| Formula | Space group | System | Theory | Result |
|---|---|---|---|---|
| wolframite InTaO4 | - | -1% isotropic strain within the (001) plane | PET-OMat-S (machine-learned potential) | strain energy 2.075 meV/atom; direction-averaged in-plane stress σ_ip (positive for tension) -2.689 GPa |
| rhombohedral Li7TaO6 | R3 | under biaxial strain of +2.4% in the (0001) plane, other dimensions fixed | r2SCAN+rVV10+SOC | strain energy 7.344 meV/atom; direction-averaged in-plane stress σ_ip (positive for tension) 5.102 GPa |
| CuSnF6 | P-1 | -4.5% uniaxial strain along [010] | CHGNet 0.3.0 (machine-learned potential) | strain energy 2.205 meV/atom; uniaxial stress σ (positive in tension) -1.133 GPa |
| zinc-blende CdS | F-43m | +2% uniaxial strain along [001] | GGA-PBEsol | strain energy 0.883 meV/atom; uniaxial stress σ (positive in tension) 0.591 GPa |
| tetragonal In2Al2PAs3 | P-4m2 | under biaxial strain of +2% in the (110) plane, other dimensions fixed | PET-MAD-S 1.6+D3(BJ) (machine-learned potential) | strain energy 8.798 meV/atom; direction-averaged in-plane stress σ_ip (positive for tension) 2.748 GPa |
| AgCd2InS4 | I-42m | -4.5% biaxial strain in the (001) plane, other dimensions held | DFT-LDA | strain energy 46.60 meV/atom; direction-averaged in-plane stress σ_ip (positive for tension) -7.679 GPa |
| trigonal NaLiCdO2 | P3m1 | +1.5% isotropic strain within the (11-20) plane | r2SCAN meta-GGA | strain energy 2.158 meV/atom; direction-averaged in-plane stress σ_ip (positive for tension) 1.835 GPa |
| monoclinic Li2PtO3 | C2/m | +0.75% [100] uniaxial strain | GGA-PBEsol | strain energy 0.263 meV/atom; uniaxial stress σ (positive in tension) 1.208 GPa |
| trigonal ordered Mg0.5Zn0.5O | P3m1 | +2% isotropic strain within the (0001) plane | SCAN | strain energy 5.558 meV/atom; direction-averaged in-plane stress σ_ip (positive for tension) 3.643 GPa |
| KTe | Pbam | -2.4% biaxial strain in the (001) plane | r2SCAN+D3(BJ) | strain energy 4.849 meV/atom; direction-averaged in-plane stress σ_ip (positive for tension) -0.971 GPa |
| rhombohedral Pb4SnS4Se | R-3m | +1% isotropic strain within the (0001) plane | GGA-PBEsol | strain energy 1.277 meV/atom; direction-averaged in-plane stress σ_ip (positive for tension) 0.788 GPa |
| GaAl2P3 | P3m1 | +3% uniaxial strain along [0001] | DFT-LDA | strain energy 8.514 meV/atom; uniaxial stress σ (positive in tension) 4.558 GPa |
| AlAsSiSe | P3m1 | +2% uniaxial strain along [11-20] | r2SCAN+D3(BJ) | strain energy 3.209 meV/atom; uniaxial stress σ (positive in tension) 2.125 GPa |
| c-BP | - | -1% isotropic strain within the (110) plane | TM | strain energy 3.360 meV/atom; direction-averaged in-plane stress σ_ip (positive for tension) -4.622 GPa |
| chalcopyrite MgSiAs2 | - | -1% isotropic strain within the (110) plane | r2SCAN meta-GGA | strain energy 1.652 meV/atom; direction-averaged in-plane stress σ_ip (positive for tension) -1.111 GPa |
| orthorhombic AlNbO4 | Cmmm | +2% isotropic strain within the (100) plane | TM | strain energy 14.14 meV/atom; direction-averaged in-plane stress σ_ip (positive for tension) 10.90 GPa |
| trigonal RbAg3Te2 | P-3m1 | under biaxial strain of +1.6% in the (0001) plane, other dimensions fixed | r2SCAN+D4 | strain energy 2.331 meV/atom; direction-averaged in-plane stress σ_ip (positive for tension) 0.626 GPa |
| monoclinic NaAgF2 | P21/m | +2% [100] uniaxial strain | r2SCAN meta-GGA | strain energy 1.021 meV/atom; uniaxial stress σ (positive in tension) 1.204 GPa |
| hexagonal GaS | - | shear strain of +3.38% between the [1-100] and [11-20] directions | PBEsol+D3 | strain energy 3.085 meV/atom; shear stress τ 1.426 GPa |
| cubic LiCu3TiTe4 | P-43m | +4.5% isotropic strain within the (111) plane | GGA-PBEsol | strain energy 17.35 meV/atom; direction-averaged in-plane stress σ_ip (positive for tension) 2.534 GPa |
| trigonal W3MoS4Te4 | P3m1 | under biaxial strain of -3% in the (0001) plane, other dimensions fixed | rVV10 | strain energy 26.86 meV/atom; direction-averaged in-plane stress σ_ip (positive for tension) -6.868 GPa |
| monoclinic CsKWO2F4 | Cm | -1.5% isotropic strain within the (001) plane | rev-vdW-DF2 | strain energy 1.777 meV/atom; direction-averaged in-plane stress σ_ip (positive for tension) -0.901 GPa |
| rhombohedral Cd4ZnS4Se | R3m | +2.4% isotropic strain within the (0001) plane | r2SCAN meta-GGA | strain energy 8.991 meV/atom; direction-averaged in-plane stress σ_ip (positive for tension) 2.373 GPa |
| Fr5CuO2Te | P4/mmm | -3% biaxial strain in the (110) plane | r2SCAN+D3(BJ)-ATM | strain energy 7.669 meV/atom; direction-averaged in-plane stress σ_ip (positive for tension) -1.085 GPa |